| Crystal | Space group | Case | Theory | Remark | Result | measured |
|---|---|---|---|---|---|---|
| Ca3CoNi7Cu | Cm | - | DFT-r2SCAN | - | net magnetic moment μ 0.3 μ_B/atom | - |
| orthorhombic TaAgO$_3$ | Cmcm | - | DFT-HSE06 | - | computed energy gap 3.5 eV | - |
| tetragonal TlCl$_2$ | I$\bar{4}$2m | - | r²SCAN+rVV10 | - | mass per unit volume 4.68 g/cm3; decomposition energy ΔE$_d$ (compound minus competing phases) 41 meV/atom; cohesive energy (E$_{coh}$) 2.67 eV per atom | TlCl2 (scheelite type, I41/a): density = 4.64 g/cm³ |
| C14 MgCo2 | P63/mmc | - | DFT-r2SCAN | - | largest site-resolved magnetic moment 1.87 μB; μ_0M_s 0.94 T; abs((N_↑ − N_↓)/(N_↑ + N_↓)) at E$_F$ 61 %; E(lowest non-FM order) − E(FM) 67 meV per magnetic atom | - |
| β-BiI | - | gap: HSE06, wavelength: 589, thickness: 500 | an independent-particle absorption spectrum (r²SCAN+D4, shifted to HSE06's gap) | - | computed energy of the absorption threshold above the fundamental gap 0.07 eV; variation of the optical absorption onset with polarisation 0.56 eV; optical absorption coefficient α at 589 nm 9.60 per μm; theoretical maximum solar cell efficiency for a film 500 nm thick 28.6 % | - |
| rhombohedral AuCa$_2$O$_2$Cl | R$\bar{3}$m | - | r²SCAN+rVV10 | - | computed energy gap 3.3 eV | - |
| rhombohedral Os$_4$RuTi$_2$Ge$_3$ | R$\bar{3}$m | - | DFT-r2SCAN | - | formation energy -0.4 eV per atom | - |
| tetragonal W$_2$YCsO$_8$ | P4/nnc | - | DFT-HSE06 | - | net magnetic moment μ 0.0 μ_B/atom | - |
| MnSiP2 | I-42d | - | r²SCAN+rVV10 | - | largest altermagnetic band splitting 0.27 eV; average altermagnetic (AM) splitting of opposite-spin bands 0.042 eV; E(lowest non-altermagnetic order) − E(lowest altermagnetic order) 37.3 meV per magnetic atom | - |
| Th2Pt3Si5 | Ibam | - | DFT-r2SCAN | - | net magnetic moment μ 0.0 μ_B/atom | - |
| orthorhombic CuRbBr$_3$ | Pbcn | - | r²SCAN+rVV10 | - | net magnetic moment μ 0.0 μ_B/atom | - |
| tetragonal Cu$_4$O$_3$ | I4$_1$/amd | - | r²SCAN+rVV10 | - | mass per unit volume 6.13 g/cm3; decomposition energy ΔE$_d$ (compound minus competing phases) 15 meV/atom; cohesive energy (E$_{coh}$) 4.24 eV per atom | density = 6.04 g/cm³ (paramelaconite, tetragonal) |
| BaMg2N2 | P-3m1 | - | DFT-PBE | - | mean atomic volume 16 Å³/atom | - |
| 1T-VSe2 | P-3m1 | - | r²SCAN+rVV10 | the magnetic order is undecided | largest site-resolved magnetic moment 1.23 μB; μ_0M_s 0.20 T; abs((N_↑ − N_↓)/(N_↑ + N_↓)) at E$_F$ 83 %; E(lowest non-FM order) − E(FM) 3 meV per magnetic atom | - |
| K3Fe4Cl12 | P1 | - | r²SCAN+U+rVV10 | - | mass per unit volume 2.65 g/cm3; decomposition energy ΔE$_d$ (compound minus competing phases) 41 meV/atom | - |
| rhombohedral NeTl$_2$Ca$_3$O$_4$ | R$\bar{3}$m | - | r²SCAN+rVV10 | - | modulus of elasticity in shear 18 GPa; E-modulus 46 GPa | - |
| trigonal Mg$_3$Na$_2$C$_9$Cl$_8$ | P$\bar{3}$m1 | - | r²SCAN+rVV10 | - | mass per unit volume 2.22 g/cm3; decomposition energy ΔE$_d$ (compound minus competing phases) 32 meV/atom; cohesive energy (E$_{coh}$) 5.25 eV per atom | - |
| orthorhombic CaBa$_2$As$_2$ | Cmc2$_1$ | - | DFT-PBE | - | mean atomic volume 36 Å³/atom | - |
| tetragonal RhW$_2$Sc | P4mm | - | DFT-r2SCAN | - | net magnetic moment μ 0.0 μ_B/atom | - |
| BaMg2Mo3O12 | P213 | - | r²SCAN+U | - | mean atomic volume 17 Å³/atom | - |
| RbFeO2 | I-42d | - | DFT-HSE06 | - | computed smallest valence-to-conduction band separation at the same k-point 4.77 eV | - |
| triclinic CoNiNa$_2$O$_4$ | P$\bar{1}$ | - | DFT-r2SCAN | the magnetic order is undecided | largest site-resolved magnetic moment 0.88 μB; μ_0M_s 0.00 T; E(lowest non-FM order) − E(FM) -0.7 meV per magnetic atom | - |
| BaMgF4 | Cmc21 | - | r²SCAN, at 0 K, by one route | - | spontaneous polarization P$_s$ 8.2 μC/cm² | spontaneous polarisation = 7.7 μC/cm² |
| Cs2Se | Fdd2 | - | rev-vdW-DF2 | - | computed energy gap 1.8 eV | - |
| tetragonal Eu$_2$O$_2$Br | I4/mmm | - | DFT-PBE | - | mass per unit volume 6.33 g/cm3; decomposition energy ΔE$_d$ (compound minus competing phases) 20 meV/atom; cohesive energy (E$_{coh}$) 5.04 eV per atom; density of states at the Fermi energy 2.03 per eV per atom | - |
| rhombohedral IrRbCl$_6$ | R$\bar{3}$m | - | r²SCAN+rVV10 | - | largest site-resolved magnetic moment 0.83 μB; μ_0M_s 0.00 T; E(lowest non-FM order) − E(FM) -34 meV per magnetic atom | - |
| hexagonal Pb$_8$NaCs$_3$O$_{18}$ | P6$_3$/mmc | - | r²SCAN+rVV10 | - | computed smallest valence-to-conduction band separation at the same k-point 1.59 eV | - |
| orthorhombic SnCsI$_3$ | Cmcm | spin polarisation off | r²SCAN+rVV10 | - | formation energy -1.1 eV per atom | - |
| orthorhombic CsPO$_3$ | Pbcm | - | r²SCAN+rVV10 | - | mean atomic volume 20 Å³/atom | - |
| rhombohedral CoSe | R3m | - | DFT-r2SCAN | - | mass per unit volume 7.20 g/cm3; cohesive energy (E$_{coh}$) 3.80 eV per atom; density of states at the Fermi energy 0.438 per eV per atom | CoSe (P63/mmc): density = 7.65 g/cm³ (288 to 298 K), cohesive energy = 721 kJ/mol (heats of formation) |
| orthorhombic Bi$_3$LiO$_4$Cl$_2$ | Amm2 | - | G0W0 from r²SCAN (with r²SCAN's spin-orbit coupling added) | - | computed E$_g$^dir (G0W0+SOC) 4.07 eV; computed minimum direct gap minus fundamental gap from G0W0 with spin-orbit coupling 0.32 eV | - |
| monoclinic FeVO$_6$Te | Pm | - | DFT-PBE | - | formation energy -1.5 eV per atom | - |